| crystal | space group | functional | V/N [Å3/atom] |
|---|---|---|---|
| W<sub>4</sub>Ir<sub>5</sub>Ga | P4/mmm | r²SCAN | 14.7 |